a hexagonal Be(0001)/face-centered cubic Pb(111) junction was studied in r2SCAN+rVV10, where its interfacial work of separation equals 1.45 J/m², its minimum interfacial distance equals 2.68 Å and its work function of Be minus that of Pb equals 1.81 eV.
Within r2SCAN meta-GGA, amorphous Hf1O1.22N0.52 on GaN (remark: a learned potential made the glass) is found to have a density of the dielectric of 9.63 g/cm3 and an optical dielectric constant of the insulator of 5.17.
Within r2SCAN+rVV10 with HSE06 band edges, cubic SrTiO3(100)/SiC(100) [F-43m], fit 2 is found to have a band offset VBM(SrTiO3) − VBM(SiC) of -1.96 eV and a band offset CBM(SrTiO3) − CBM(SiC) of -0.847 eV.
Within r2SCAN+rVV10 with HSE06 band edges, a bilayer with MoTeS on top of MoSe2 (remark: this method failed a lab check: barrier for holes) is found to have a band offset VBM(MoSe2) − VBM(MoTeS) of 0.568 eV.
I-4 Cu2ZnSnSe4(100) on F-43m InP(100) was studied in r2SCAN+rVV10 with HSE06 band edges, where its band offset VBM(Cu2ZnSnSe4) − VBM(InP) equals 0.521 eV and its band offset CBM(Cu2ZnSnSe4) − CBM(InP) equals -0.0981 eV.
a rhombohedral BaSnF6(11-20)/trigonal CaCd2P2(0001) junction was studied in r2SCAN+rVV10, where its interfacial work of separation equals 0.323 J/m², its minimum interfacial distance equals 2.44 Å and its dipole-induced potential shift at the interface equals -0.134 eV.
Within r2SCAN with HSE06 band edges, Ir on Ga2AsSb(001) (remark: this method failed a lab check: a barrier's change between two contacts on one III–V crystal; this method failed a lab check: a barrier's change between two nitrides or other such compounds on Si or Ge) is found to have a Φ_Bn of -0.214 eV and a Φ_Bp of 0.626 eV.
Cu(001) on top of ZrO2(001) (baddeleyite structure) was studied in r2SCAN+rVV10 (remark: this method failed a lab check: a work of adhesion's change between two substrates), where its interfacial work of separation equals 1.20 J/m², its metal–substrate work of adhesion W_a (not exceeding 2σ_metal) equals 1.20 J/m² and its Young contact angle θ_Y equals 114 degrees. Experiment gives Cu on ZrO2 a work of adhesion of 0.65 J/m² (liquid metal).
A15 W(110)/sillenite-type Bi12GeO20(110) was studied in r2SCAN+rVV10 with HSE06 band edges (remark: this method failed a lab check: a barrier's change between two metals on one substrate), where its Φ_Bn equals 0.927 eV and its Φ_Bp equals 2.44 eV.
Within r2SCAN+rVV10, a hexagonal WS2(0001)/tetragonal CuGaSe2(101) junction is found to have an interfacial work of separation of 0.226 J/m², a minimum interfacial distance of 3.34 Å and a dipole-induced potential shift at the interface of 0.0609 eV.
skutterudite CoSb3(110)/tetragonal InGaSb2(100) [zincblende (110)] was studied in r2SCAN+rVV10 with HSE06 band edges, where its band offset VBM(CoSb3) − VBM(InGaSb2) equals 0.00732 eV and its band offset CBM(CoSb3) − CBM(InGaSb2) equals 0.689 eV.
the GaSb/InxAl1−xSb (x = 0.4375) heterojunction grown on GaSb(001) was studied in HSE06 + spin-orbit coupling, where its band offset CBM(In0.4375Al0.5625Sb) − CBM(GaSb) equals 0.423 eV, its band offset VBM(GaSb) − VBM(In0.4375Al0.5625Sb) equals 0.126 eV, its calculated E_g(GaSb) equals 0.589 eV and its calculated E_g(In0.4375Al0.5625Sb) equals 1.14 eV.